## Li₃Cu(SO₄)₂·2H₂O (P1)
r²SCAN results
volume per atom: 10 Å3/atom

## Ba₅Sb₄Te₃ (P3̄m1)
r2SCAN+rVV10 results
ΔHf: -1.4 eV atom⁻¹

## Zr₃O₃N₂ (C2/c)
r²SCAN results
rigidity modulus: 59 GPa
elastic modulus: 158 GPa

## CaYSc₄O₈ (Pmn2₁)
r²SCAN results
magnetization M: 0.0 Bohr magnetons per atom

## KBa₁₄Bi₆In₆IO₄₂ (R3̄)
r2SCANh results
mass per unit volume: 7.34 g/cm³

## Li₂Mg₃₀Zn₈O₃₉ (Cmmm)
HISS results
calculated Eg (HISS): 3.72 eV

## KLaMgWO₆ (Pc), ion: O, by: vacancy, directions: 1
a learned potential (on structures that it relaxed and DFT didn't) results
ML-potential V_O hopping barrier E_mig for the easiest percolating pathway: 1.17 eV

## Ti₆Ni₁₇Ge₄Si₃ (I4mm)
r²SCAN results
B0: 205 GPa

## NaNbMo2S6 (P-3)
r2SCAN+rVV10 results
B0: 60 GPa

## gallium(III) sulfide (Cmc2₁)
HSEsol results
ΔHf: -0.8 eV atom⁻¹
experiment: Ga2S3 (Cc): formation enthalpy = -122.8 kcal/mol (298 K)

## Mg16Hf15ReB64 (P6/mmm)
r²SCAN results
mass per unit volume: 6.99 g/cm³
E_hull (compound itself excluded from the hull): 33 meV per atom
crystal binding energy relative to isolated atoms: 6.06 eV atom⁻¹
DOS at the Fermi level: 0.14 per eV per atom

## Ca₁₂Te₄O₂₅ (P1)
r²SCAN results
hole polaron level depth (ε_pol − E_VBM): 2.51 eV
STH binding energy: 1.22 eV

## Sr₇GdMn₈Se₈O₄₈ (P1)
r2SCAN+U results
remark: the magnetic order is undecided
highest magnetic moment on any atom: 6.78 Bohr magnetons
μ0M: 0.18 T
lowest energy among non-FM spin configurations, referenced to FM: -1 meV per magnetic atom

## LaCu₂Al₁₀ (Fmmm)
r²SCAN results
average vacancy-set energy: 0.46 eV

## Rb₃MnCr₄Sb₂O₁₄ (P1̄)
r²SCAN results
mass per unit volume: 4.42 g/cm³
E_hull (compound itself excluded from the hull): 10 meV per atom
crystal binding energy relative to isolated atoms: 4.75 eV atom⁻¹

## NaLiCa₂Lu₂Si₂O₈F₄ (Fdd2)
PBE0 results
calculated smallest direct band-gap energy Eg,dir: 7.20 eV
mass per unit volume: 4.80 g/cm³
E_hull (compound itself excluded from the hull): 38 meV per atom

## ZnSc2Ga2O7 (P63mc), (10-10) surface
r²SCAN results
remark: may be polar
E_surf: 1.6 J m⁻²

## La₃Au₃Sb₄ (I4̄3d), elements: metals
r2SCAN+rVV10 results
remark: another defect is cheaper
formation energy E_f of the most favorable swap defect between two different elements: 3.84 eV

## Y₃NiSi₃ (C2/m)
r²SCAN results
ΔHf: -0.9 eV atom⁻¹

## BaSr₂GeO₄(O₂) (Cmc2₁)
r2SCAN+rVV10 results
magnetization M: 0.0 Bohr magnetons per atom

## Sr₂CuPaO₆ (101) (P2₁/c)
r²SCAN results
E_surf: 1.2 J m⁻²

## CaNiAs₂ (111) (Cmcm), spin polarisation off
r²SCAN results
E_vac − EF: 4.2 eV

## Pa₂Ni₉P (Immm), compare: mixture
RPBE against the same mixture relaxed again results
energy above the competing-phase mixture (RPBE): 3 meV per atom

## AgMg₂₆Se₂₆At (R3m)
HSEsol results
mass per unit volume: 3.52 g/cm³
E_hull (compound itself excluded from the hull): 45 meV per atom

## Li3LuN2 (Ia-3)
HSE06 results
calculated smallest direct band-gap energy Eg,dir: 3.47 eV
calculated energy gap including spin-orbit interaction: 3.09 eV

## Ni₂GaAl (P4/mmm)
r²SCAN results
magnetization M: 0.0 Bohr magnetons per atom

## Er₂NiRhAs₂ (P6̄m2)
r2SCAN+rVV10 results
remark: 4f moments left out
magnetization M: 0.0 Bohr magnetons per atom

## Cd₃I₅ (P3̄m1)
HSE06 results
calculated smallest direct band-gap energy Eg,dir: 2.91 eV

## NaSiB₃ (R3̄m)
DD-r2SCANH results
excess of the smallest direct bandgap over the fundamental bandgap at the DD-r2SCANH level: 0.16 eV

## NaAu₅ (P6/mmm)
r²SCAN results
rigidity modulus: 32 GPa
elastic modulus: 87 GPa

## Fe2Ga (P-3m1), (01-11) surface, slab: large
BEEF-vdW, on RPBE's structures results
E_ads(H) from BEEF-vdW: -0.26 eV
E_ads(Cl) from BEEF-vdW: -1.22 eV
hydrogen adsorption energy minus chlorine adsorption energy with the BEEF-vdW functional: 0.96 eV

## Ag₆GeO₄(SO₄) (I4₁/amd), (213)-oriented surface
r²SCAN results
E_surf: 0.6 J m⁻²